Calculated properties

Crystal; Space group; Functional; Remark; Result
Mn4C; Pm-3m; r2SCAN meta-GGA; -; "modulus of rigidity 93.7 GPa; Young's modulus of elasticity 216 GPa; Poisson's ratio σ 0.15; volumetric mass density 6.02 g/cc; bulk modulus 103 GPa; universal anisotropic index 0.12"
monoclinic Li2CrF6; P21/c, #14; r2SCAN+U; -; volume magnetization μ_0M 0.25 T
hexagonal Zr5NiSn3; P63/mcm, #193; r2SCAN meta-GGA; -; "Zr–Ni nearest-neighbor distance 2.62 Å; smallest zirconium–zirconium separation d_min 2.93 Å; Zr–Sn nearest-neighbor distance 2.97 Å"
trigonal GdInTeO6; P312, #149; r2SCAN meta-GGA; -; volume magnetization μ_0M 0.67 T
orthorhombic ScPd4Pt; Cmmm, #65; r2SCAN meta-GGA; -; "R(450 nm) 60 %; R(550 nm) 55 %; R(633 nm) 55 %; R(650 nm) 56 %"
hollandite-type KIr4O8; I4/m, #87; r2SCAN meta-GGA; metallic, and in good metals electrons carry most of the heat; "Pugh's ductility index (B/G) 3.99; longitudinal sound velocity v_L 4.51 km/s; transverse wave speed c_T 1.95 km/s; mean sound velocity v_m 2.21 km/s; θ_D 285 K; minimum phonon thermal conductivity 0.88 W m-1 K-1"
Ba2LaIrO6; Fm-3m; r2SCAN meta-GGA; -; "number of electrons in occupied 5p states per Ba atom 5.9; Ba 5p-band center vs. E_F (occupied states) -12.79 eV; number of electrons in occupied 5d states per La atom 1.4; La 5d-band center vs. E_F (occupied states) -3.82 eV; number of electrons in occupied 4f states per La atom 0.3; La 4f-band center vs. E_F (occupied states) -3.02 eV"
tetragonal Zr2TiRu3; P4/mmm, #123; r2SCAN meta-GGA; -; formation enthalpy -0.72 eV/atom
cubic BaMg13; Fm-3c, #226; r2SCAN meta-GGA; -; cell volume per atom 26.0 A^3/atom
Ga2SnTe; I-42d; r2SCAN+rVV10 shifted to the HSE06 gap; -; "refractive index perpendicular to the c axis at 589 nm 4.48; refractive index n in the crystallographic c direction at λ = 589 nm 4.22"
Na6Hf2O7; P-1; r2SCAN meta-GGA; -; formation enthalpy -2.54 eV/atom
KTlMn2Cl6; C2/c; HSE06 hybrid DFT; -; computed energy band gap 5.41 eV
rhombohedral La7BCl12; R-3, #148; r2SCAN+rVV10; -; "number of electrons in occupied 5d states per La atom 1.7; La 5d-band center vs. E_F (occupied states) -3.29 eV; number of electrons in occupied 4f states per La atom 0.2; La 4f-band center vs. E_F (occupied states) -3.29 eV; number of electrons in occupied 2p states per B atom 2.4; B 2p-band center vs. E_F (occupied states) -1.12 eV"
cubic Ca12Ag6Sn; Im-3, #204; r2SCAN meta-GGA; -; density of states at the Fermi energy including spin-orbit interaction 0.73 per eV per atom
monoclinic Sc3Pd2Ga4; C2/m, #12; r2SCAN meta-GGA; -; "spectral width of the hyperbolic regime 0.00 eV; ⟨ε_2^inter⟩ (800–2500 nm) 37"
trigonal ZnPtAsO6; P-31c, #163; r2SCAN meta-GGA; -; "average Zn Bader charge 1.47 e; average Pt Bader charge 1.80 e; average As Bader charge 2.83 e; average O Bader charge -1.02 e"